Simulation summary

formula, space group, system, functional, r.m.s. atomic displacement √⟨u²⟩ relative to the lattice sites [Å], "largest eigenvalue of the strain tensor relative to the volume-matched perfect crystal, in any cell, accurate to within 2 points [%]"
AlRu, No. 221, "anti-site disordering, long-range order parameter S = 0.75 (S = 1 fully ordered, S = 0 fully random), ferromagnetic starting moments", DFT-PBEsol, 0.13, 0.4
Ru, No. 194, "randomly distributed Sn_Ru substitutional defects, N_defects/N_sites = 12.0/100", DFT-PBEsol, 0.10, 0.9